First-principles data

| formula | symmetry | system | theory | remark | result |
|---|---|---|---|---|---|
| AgAu3La4 | Pm | Hf atom occupying a La lattice site (site 4 of 4), 1/16 substitution | r2SCAN+SOC | doubtful: it includes the strain energy of another functional's geometry | ΔE_sub 1.38 eV |
| AuNiPt4 | P4/mmm | neutral Ni monovacancy, periodic cell with 24 atoms | PBEsol | - | D(E) averaged from about 0.4 eV below to about 0.4 eV above EF 1.221 states/eV per atom; spin polarisation near the Fermi level -1.65 %; net magnetic moment of the simulation cell (spin only) 0.724 Bohr magnetons; maximum site-projected spin moment 0.191 Bohr magnetons |
| Cd2O5Zn3 | R-3m | Hg atom occupying a Cd lattice site, 1/8 substitution | vdW-DF2 | doubtful: it includes the strain energy of another functional's geometry | ΔE_sub 2.31 eV |
| YMoN3 | C2/c | (001) surface, 5.8 Å film | N12 | - | IP 5.01 eV |
| Mo3V(010) surface | Immm | film 4.4 angstroms in thickness | HSE06 | - | D(E) averaged from about 0.2 eV below to about 0.2 eV above EF 0.921 states/eV per atom |
| Zn4SSe3 | P-4m2 | Te substituting for Se (site 2 of 2), 1 in 12 | evGW0@r2SCAN | - | calculated largest gap near EF 2.602 eV; calculated highest occupied to lowest unoccupied eigenvalue gap 2.602 eV |
| Pb3TeO4I2 | Amm2 | (010) surface, 5.7 Å film | PBEsol | - | calculated direct band gap 2.042 eV |
| Cu2Ni7 | P-31m | - | r2SCAN | - | D(E) averaged from about 0.4 eV below to about 0.4 eV above EF 1.050 states/eV per atom; spin polarisation near the Fermi level -70.04 %; maximum site-projected spin moment 0.736 Bohr magnetons |